amorphous indium gallium zinc oxide with an atomic ratio of In:Ga:Zn = 2:1:3, O atom (bonded to 3 In and 1 Ga; 2.84 Å from the defect) at an O vacancy holding two H (charge 0; as two H on metals; the missing O was bonded to 1 Ga and 3 Zn; nearest metals Zn at 1.9 Å, Zn at 2.0 Å, Zn at 2.5 Å, Ga at 3.2 Å and Zn at 3.3 Å); DFT (r2SCAN) (remark: not checked against measurements; a learned potential made the glass; with the core hole its sign may differ); O 1s binding energy shift without final-state effects, relative to the O average in the defect-free film 0.15 eV; initial-state ΔBE(O 1s) vs. the same atom without the defect 0.00 eV